DFT results

Bi<sub>3</sub>Sn<sub>2</sub>Pd<sub>3</sub>Au<sub>7</sub> (P3m1, No. 156); GGA-PBE; volumetric mass density 12.54 g/cc; mean NN distance 2.836 angstrom; lattice parameter along the a axis 4.610 angstrom; unit cell dimension c 18.43 angstrom; average distance from the Pd site to its first coordination shell 2.939 angstrom